DFT (r2SCAN) gives a 2D sheet of monoclinic Sb2CrS6 (No. 12) (2-layer) a vacuum work function of 5.56 eV.